Computed values

[r2SCAN] Sr5Au2Sn5 (space group C2/m, No. 12), neutral Sr-on-Sn antisite (8-fold site), relative to the pure elements, supercell of 36 atoms (remark: doubtful: a label or description may not fit the structure that was computed): defect formation energy = 1.11 eV
[HSE06] Au3SnSb2 (space group I4/mmm, No. 139), neutral Au vacancy (next to 5 Sb and 1 Sn), relative to the pure elements, supercell of 30 atoms (remark: doubtful: it includes the strain energy of another functional's geometry): defect formation energy = 0.06 eV
[MS-PBEl] La3Rh2In3 (space group P31m), neutral In interstitial, 24-atom cell, from the pure elements (remark: doubtful: it includes the strain energy of another functional's geometry): defect formation energy = -0.52 eV
[HSE06] VHfTaC3 (space group P3m1), neutral V vacancy (site 1 of 2), 48-atom cell, from the pure elements (remark: doubtful: it includes the strain energy of another functional's geometry): defect formation energy = 5.90 eV
[LDA] Ge5Si2C9 (space group Pm), neutral C vacancy (site 8 of 9), 32-atom cell, from the pure elements (remark: doubtful: it includes the strain energy of another functional's geometry): defect formation energy = 0.12 eV
[PBEsol] YPd5Si (space group P4/mmm, No. 123), neutral Si-on-Pd antisite (11-fold site), relative to the pure elements, supercell of 28 atoms: defect formation energy = 1.56 eV
[PBEsol+D3] Ca3Mg2Cu2P4 (space group P-3m1, No. 164), neutral Cu vacancy, relative to the pure elements, supercell of 33 atoms (remark: doubtful: it includes the strain energy of another functional's geometry): defect formation energy = 0.68 eV
[SCAN+rVV10] ordered InTe0.5Se0.5 (space group R-3m, No. 166), neutral In vacancy, relative to the pure elements, supercell of 28 atoms (remark: doubtful: it includes the strain energy of another functional's geometry): defect formation energy = 0.17 eV
[r2SCAN+rVV10] Co3Si (space group Pm-3m, No. 221), neutral Co vacancy, Co-rich environment, 32 atoms per supercell: defect formation energy = 1.00 eV
[WC] Ba2Lu2O5 (space group Ima2, No. 46), neutral O vacancy (site 3 of 3), relative to the pure elements, supercell of 36 atoms (remark: doubtful: it includes the strain energy of another functional's geometry): defect formation energy = 5.98 eV
[PBEsol] La3Au8Al3 (space group P-1, No. 2), neutral Au-on-Al antisite (8-fold site), relative to the pure elements, supercell of 28 atoms: defect formation energy = 0.98 eV
[N12] Ga7P3AsSb3 (space group Cm, No. 8), neutral O in an interstitial position, relative to the pure elements, supercell of 42 atoms (remark: doubtful: it includes the strain energy of another functional's geometry): defect formation energy = -2.18 eV